Simulation summary

PBE run on Sn2GeSi5 in R3m, B substituting for Si (site 5 of 5), 1 in 20 finished: lattice constant a = 4.033 Å, cell length c = 40.34 Å, mean dopant-site bond length (CN = 4) = 2.231 Å, relative change in mean atomic volume = -2.973 %